First-principles data

adsorbate-free Cu(111), I atom (bonded to Zr, and to Cu of the surface; one of 2 alike) of intact adsorbed ZrI4, adsorbate coverage of 1.14 per nm² by r²SCAN+rVV10 → I–Zr bond length 2.87 angstrom, distance from adsorbate I to the bonded surface Cu atom 2.70 angstrom, z coordinate relative to the highest non-hydrogen atom of the slab without adsorbate 2.8 angstrom